First-principles data

| crystal | symmetry | theory | remark | me* [m₀] |
|---|---|---|---|---|
| CaOBr | C2/m | GGA-PBEsol | doubtful | 1.35 |
| InAl3P3As | Pm, no. 6 | HSE12 | - | 0.31 |
| Na2AgCl3 | I4/mmm, no. 139 | r²SCAN | - | 0.40 |
| Cs4F3Br | Pmmm, no. 47 | HSEsol | - | 0.42 |